Simulation summary

Crystal; System; Method; Remark; Result
free-standing (110) film of 10 cation layers cut from zinc blende (F-43m) AlN; 3 H₂O adsorbed per side per 54 Å², (2×2) surface unit cell, indices of the 4.4 × 4.4 × 4.4 Å bulk cell; r²SCAN+rVV10; "not checked against measurements; sensitive to the arrangement of H; the k-mesh can miss a band edge"; "energy from the valence band maximum to the vacuum level (average of both surfaces) 5.35 eV; EA (average of both surfaces) 2.36 eV; calculated band gap (counting any surface states) 3.0 eV"
a free-standing (100) film of 8 cation layers cut from anatase (I41/amd) TiO2; bare; r²SCAN+rVV10; "the same calculation in HSE06 missed its lab check; the k-mesh can miss a band edge"; IP (bulk VBM, average of both sides) 7.41 eV
M-phase (P21/c) Hf₀.₅Zr₀.₅O₂ (011) film with 7 layers of metal ions and vacuum on both sides; Hf and Zr alternating from plane to plane, clean and uncapped; HSE06 on r²SCAN+rVV10 geometries; "not checked against measurements; the k-mesh can miss a band edge"; "ionization potential (IP) at the face with the higher vacuum level 7.14 eV; IP (surface with the lower vacuum level) 6.72 eV; electron affinity of the surface with the higher vacuum level 2.12 eV; depth of the conduction band minimum below the lower of the two surface vacuum levels 1.69 eV; calculated band gap (counting any surface states) 5.0 eV"
free-standing (101) slab of tetragonal (P42/nmc) ZrO₂ with 5 cation layers; Miller indices referred to a 3.6 × 3.6 × 5.2 Å cell, 1 H₂O adsorbed per 45 Å² surface cell on each side; one-shot HSE06 on r²SCAN+rVV10 orbitals and geometries; "this method missed its lab check; sensitive to the arrangement of H; the k-mesh can miss a band edge"; IP (bulk VBM, average of both sides) 7.92 eV
free-standing (112) slab of tetragonal (P42/nmc) HfO₂ with 8 cation layers; Miller indices referred to a 3.6 × 3.6 × 5.2 Å cell, 1 HCl adsorbed per 36 Å² surface cell on each side; one-shot HSE06 on r²SCAN+rVV10 orbitals and geometries; "not checked against measurements; it may have no barrier to the lower form; sensitive to the arrangement of H; only metastable; the k-mesh can miss a band edge"; "energy from the valence band maximum to the vacuum level (average of both surfaces) 9.07 eV; EA (average of both surfaces) 3.10 eV; calculated band gap (counting any surface states) 6.0 eV"
M-phase (P21/c) HfO₂ (1̄11) film with 6 layers of metal ions and vacuum on both sides; bare, doped with 1 La for Hf and 1 interstitial H per 44 Å² cell, dopants in the outermost cation layer; r²SCAN+rVV10; "not checked against measurements; the k-mesh can miss a band edge"; "ionization potential (IP) at the face nearest the dopants 5.46 eV; ionization potential on the side away from the dopants 6.84 eV; EA (surface nearest the dopants) 1.29 eV; far-side electron affinity 2.68 eV; calculated band gap (counting any surface states) 4.2 eV"
unsupported (011̄2) slab of corundum-type α-Al₂O₃ (space group R3̄c) containing 8 cation layers; Miller indices referred to a 4.8 × 4.8 × 13.0 Å cell, 1 H₂O adsorbed per 24 Å² surface cell on each side; r²SCAN+rVV10; "the same calculation in HSE06 missed its lab check; sensitive to the arrangement of H; the k-mesh can miss a band edge"; IP (bulk VBM, average of both sides) 7.05 eV
free-standing rock-salt (Fm-3m) MgO(110) slab with 10 cation layers; 2×2 cell, with 1 × (O replaced by 2 F) on each face per 50 Å² cell; r²SCAN+rVV10; "not checked against measurements; the k-mesh can miss a band edge"; "energy from the valence band maximum to the vacuum level (average of both surfaces) 5.78 eV; EA (average of both surfaces) 2.57 eV; calculated band gap (counting any surface states) 3.2 eV"